Calculated properties

## TiRh4Zn2Ge (#123)
DFT-r2SCAN results
C11: 324 GPa
C12: 135 GPa
C13: 186 GPa
C33: 262 GPa
C44: 94.9 GPa
C66: 83.5 GPa

## V2O5 (#12)
DFT-r2SCAN results
C46: 0.1 GPa